1. Pd2PtW (Fmmm, #69): r2SCAN meta-GGA mean bond length at the Pt site for 12-fold coordination 2.770 Å
2. Fe4Mn4Ni2PdPt (Cm, #8): DFT (PBEsol) (remark: doubtful) mean bond length at the Pt site for 12-fold coordination 2.559 Å, mean bond length at the Pd site for 12-fold coordination 2.560 Å